## TiCoAl4 [R-3m, rhombohedral]
DFT (PBE) results
a-axis lattice constant: 3.652 Å
lattice parameter c: 26.74 Å
D_calc: 3.464 g/cm3
mean NN distance: 2.519 Å